First-principles data

Calculations on HgKSb in P4/nmm, #129 (temperature: 600) with PET-MAD, anharmonic (SCPH), on a structure that the potential relaxed and DFT didn't yield a MLIP-based SCPH lowest static phonon frequency of the superlattice at 600 K of 11 cm^-1, a lowest static phonon frequency among unit-cell-doubling modes at 600 K from SCPH using a machine-learning interatomic potential of 11 cm^-1, a static frequency of the lowest-lying zone-centre optic mode at 600 K by SCPH with a machine-learning interatomic potential of 26 cm^-1, a static frequency of the lowest-lying zone-centre optic mode, provided it is polar, at 600 K by SCPH with a machine-learning interatomic potential of 26 cm^-1, a degree of anharmonicity at 600 K with zero-point vibrations included (SCPH, ML potential) of 0.59 and a volume at 600 K from SCPH with a machine-learned potential of 34.85 Å³/atom.
Calculations on F₁₅Hg₈O₄Sb₃ in P1, #1 with r2SCAN meta-GGA yield a total magnetic moment per atom of 0.00 μB/atom.
With r2SCAN meta-GGA, we obtain for Ti2Be in I4/mcm a volume of 14.0 Å³/atom.
With r2SCAN meta-GGA, we obtain for YRh3C in Pm-3m a formation energy per atom of -0.55 eV atom⁻¹.
With linear response in PBEsol, with spin-orbit coupling, we obtain for InLi₂Tl in Fm3̄m, #225 an electron-phonon coupling constant λ including spin-orbit coupling of 0.75.
With DFT (PBE), we obtain for As₃Bi₂Rh₆ in P6̄m2, #187 a density of 11.08 g cm⁻³, a formation energy with respect to competing phases of 90 meV atom⁻¹, an energy of cohesion of 4.69 eV atom⁻¹ and a N(E_F) of 0.35 per eV per atom.
Calculations on CdK₄Pb₂Zn in C2/m, #12 with r2SCAN+rVV10 yield a formation energy per atom of -0.22 eV atom⁻¹.
Calculations on CaCdZn4 in P-6m2 with r2SCAN, from the Fermi surface yield a mean plasma frequency of 5.83 eV.
Calculations on F₆HgMn in R3̄, #148 with r2SCAN+U yield a formation energy per atom of -2.21 eV atom⁻¹.
Calculations on Ga₅P₄Sb in Cm, #8 with HSE06 hybrid DFT yield a total magnetic moment per atom of 0.00 μB/atom.
With r2SCAN meta-GGA, we obtain for AlScZr in P6₃/mmc, #194 a formation energy per atom of -0.35 eV atom⁻¹.
Calculations on CuH₂Pd in P4/mmm, #123 with r2SCAN meta-GGA yield a total magnetic moment per atom of 0.00 μB/atom.